half-Heusler TiIrAs [F-43m]
functional: GGA-PBEsol
remark: doubtful
mean high-frequency relative permittivity: 18.95
orientationally averaged refractive index in the long-wavelength limit: 4.353

monoclinic Rb2In2As2O [No. 12]
functional: GGA-PBEsol
remark: doubtful
mean high-frequency relative permittivity: 8.316
orientationally averaged refractive index in the long-wavelength limit: 2.884